First-principles data

The (11-6) face of K2Sc6Se6S3 (P2/m) was studied in r2SCAN meta-GGA, where its surface formation energy equals 0.43 J/m².

The (010) face of Ti3Ni2Si3 (Cmcm) (non-spin-polarized) was studied in r2SCAN meta-GGA, where its surface formation energy equals 2.01 J/m².

The (011) face of trimagnesium diborate (Pnnm) was studied in r²SCAN+rVV10, where its surface formation energy equals 1.09 J/m².

The (10-11) face of boron nitride (R3m) was studied in r²SCAN+rVV10 (remark: may be polar), where its surface formation energy equals 3.73 J/m².

The (103) surface of BeIn2S4 (I-4) was studied in r2SCAN meta-GGA, where its surface formation energy equals 0.66 J/m².

Within r2SCAN meta-GGA, the (100) face of neodymium aluminum oxide (Imma) is found to have a surface formation energy of 1.79 J/m².

The (013) face of LaY5W4Sb2O24 (P2) was studied in DFT (PBEsol), where its surface formation energy equals 0.71 J/m².

Within r²SCAN+rVV10, the (301) surface of LaLuSe3 (Pnma) is found to have a surface formation energy of 0.84 J/m².